First-principles data

Formula, Symmetry, Method, ΔE_f [eV per atom]
ordered Cs0.4K0.6CdP, "Amm2, orthorhombic", r²SCAN, -0.45
NaAl2PS6, "I4/mcm, tetragonal", r²SCAN, -0.98
NaV2F6, P2/c, r2SCAN+U, -3.10
LiFeF4, P-1, r²SCAN, -2.79